First-principles data

formula; space group; system; functional; remark; result; experiment
alpha-Fe; -; (110)-oriented surface; r2SCAN; -; surface energy 2.52 J/m²; Fe (δ, Im-3m): mean surface energy = 2.08 J/m² (at the melting point)
Pt2Si2Y; P4/nmm, no. 129; -; r2SCAN+rVV10; -; formation energy -1.17 eV per atom; -
C2Mo5; C2/c, no. 15; neutral C vacancy (VC); r2SCAN; -; change of the net moment by a vacancy 0.00 μB; -
Co5Ga2Sm2; R-3m, no. 166; NSP calculation; r2SCAN; -; volume 14.7 Å³ per atom; -
As31Hg8Mg8SbSi16; P1, no. 1; -; r2SCANh; -; magnetic moment 0.00 μB per atom; -
CuC3H6S3I; P-1, no. 2; -; r2SCAN+rVV10; -; formation energy -0.09 eV per atom; -
Al3Hf4; P6/mmm, no. 191; (10-10)-oriented surface; r2SCAN; on the Hf2Al side of (10−10), next to Al and Hf; energy of H2's fragments side by side in r2SCAN -1.63 eV; -
PbS2Sn; Pmc21, no. 26; -; HSE06+D3; -; calculated band gap 1.08 eV; PbS2Sn (Pnma): optical gap = 1.05 eV
GdNi2; Fd-3m; -; r2SCAN; -; "spin polarisation of the current, negative for the minority spin 7 %; lowest plasma frequency of any direction 3.10 eV; highest plasma frequency of any direction 3.10 eV; resistivity times mean free path 20.5 10⁻¹⁶ Ω m²; resistivity times mean free path, along the best axis 20.5 10⁻¹⁶ Ω m²; resistivity times mean free path, along the worst axis 20.5 10⁻¹⁶ Ω m²"; -
Hf3NSi; Cmcm, no. 63; (130)-oriented surface; the study of adsorption in BEEF-vdW (on RPBE's structures); -; spread of the adsorption energy of H over BEEF-vdW's ensemble 0.07 eV; -
La7MgInAl7O24; P1; -; r2SCAN; -; volume 11.2 Å³ per atom; -
ZrAl2; Cmmm; -; r2SCAN; -; "spin polarisation of the current, negative for the minority spin 0.00 %; lowest plasma frequency of any direction 3.19 eV; highest plasma frequency of any direction 4.22 eV; resistivity times mean free path 21.9 10⁻¹⁶ Ω m²; resistivity times mean free path, along the best axis 16.4 10⁻¹⁶ Ω m²; resistivity times mean free path, along the worst axis 28.9 10⁻¹⁶ Ω m²"; -
Sr2PdAl2; C2/c; (110) surface; the study of adsorption in HSE06 (starting from r2SCAN's structures); -; adsorption energy of O by HSE06 -2.288 eV; -
MgNb2O6; Pbcn, no. 60; ion: O, by: vacancy, directions: 1; a learned potential (on structures that it relaxed and DFT didn't); -; migration barrier for O by vacancies along the easiest path, by a learned potential 1.05 eV; -
BGaNb4; P4/mcc, no. 124; (332)-oriented surface; r2SCAN; -; work function 4.24 eV; -
La3Cu2; R-3; (10-11) surface; r2SCAN; -; surface energy 0.81 J/m²; -